Task: estimate the r²SCAN result for orthorhombic CaZnUO5 [Pnma].
Answer: average volume per atom 15.7 A^3/atom